Calculated properties

EAM (force field) predicts that CoNiCu3 (space group R3m) has a lowest q = 0 optical phonon frequency ν_opt (minus sign if imaginary) of 70.22 1/cm.
r2SCAN gives V_Cl^{×} (site 2 of 2) in MoO2Cl2 (dichlorodioxomolybdenum(VI)) (space group Cc) (30-site supercell, all Δμ = 0 relative to the elemental phases) (remark: doubtful: it includes the strain energy of another functional's geometry) a defect formation enthalpy ΔHf of 1.64 eV.